Q: What does HSE06 give for a nearest-neighbor Hf_Al–O_N pair in wurtzite aluminum nitride (charge +1, spin 1/2, about C1 symmetry, nucleus: Al with 3 N at 1.89 to 1.90 Å and 1 O at 2.02 Å, 2.97 Å from the atom with the most spin)?
A: The aluminum-27 nuclear quadrupole coupling eQV_zz/h is 12.3 MHz, the EFG asymmetry (V_xx − V_yy)/V_zz is 0.20, the ∫(ρ↑ − ρ↓) dV over the atom's Voronoi cell is 0.186 electrons, the integrated s spin density inside the atomic PAW sphere is 0.010 electrons, the PAW-sphere p spin population of the atom is 0.028 electrons and the atomic d spin population ρ_d (PAW sphere) is 0.016 electrons.

Task: estimate the DD-PBE0 on HSE06 geometries result for a nearest-neighbor Ga_Al–Hᵢ pair in alpha-alumina (R3̄c) (charge 0, spin 1/2, about C3 symmetry, nucleus: Al with 6 O at 1.89 to 1.96 Å and 1 H at 1.96 Å, 1.96 Å from the atom with the most spin) (remark: this charge is never the stable one).
Answer: aluminum-27 nuclear quadrupole coupling eQV_zz/h 0.71 MHz and ∫(ρ↑ − ρ↓) dV over the atom's Voronoi cell 0.000 electrons